DFT results

Ba1 Ni1 O5 Y2 [Immm] by r2SCAN (remark: not the ground state) => energy of formation -3.05 eV/atom
ordered Hf$_{0.4}$Zr$_{0.4}$Ti$_{0.2}$S$_2$ [Cm], neutral Ti antisite on the Zr site (site 2 of 2), calculated in a cell of 30 atoms by M06-2X => calculated widest gap near the Fermi level 3.819 eV, calculated gap between filled and empty levels 3.819 eV